Computed values

[rev-vdW-DF2] HCOOH adsorbed on Ru(10-15) precovered with 8.9 O per nm², 1.35 nm² cell (remark: the search may have missed a lower arrangement of the layer): nearest surface Ru distance from adsorbate O = 2.19 Å, max. O-C bond length (adsorbate) = 1.30 Å, r(C–H) within the adsorbate = 1.10 Å, r(O–H) within the adsorbate = 1.02 Å